First-principles data

[r²SCAN] alpha-quartz SiO2, Al_Si-B_Si, charge state -1, C1 symmetry: average B–O bond length over 3 bonds to the defect B = 1.446 Å, net μ_spin = 1 μB
[HSE06 at r2SCAN's lattice] rock salt MgO, B_Mg-Ti_Mg, net charge +2, C1 with pseudo-Cs symmetry: average B–O bond length over 3 bonds to the defect B = 1.400 Å